First-principles data

With PET-OMat-S (machine-learned potential), we obtain for MnAlSi [I4/mmm] a V/N of 13.7 Å³ per atom.

With DFT (r2SCAN), we obtain for Ga4AlP2As3 [R3m] (+3% biaxial strain in the (0001) plane) a strain-induced change in total energy of 21.18 meV/atom and a mean biaxial stress (tension positive) of 4.924 GPa.

Calculations on Hf3Nb5Ru4 [I4/mmm] (-1% uniaxial strain along [001]) with hybrid DFT (HSE06) yield a theoretical energy band gap of 0.00 eV.

Calculations on BaGa2Po4 [I422] with PET-MAD-S 1.6 (machine-learned potential) yield an elastic stiffness constant C44 of 14.99 GPa, a highest phonon frequency at q = 0 for the cell used in the calculation of 206.8 1/cm, a Voigt-Reuss-Hill Poisson ratio ν_VRH of 0.267, a speed of sound (longitudinal, polycrystalline) of 2.417 km s⁻¹, a polycrystalline shear wave velocity of 1.363 km s⁻¹ and a Debye temperature from elastic wave velocities of 134.2 K.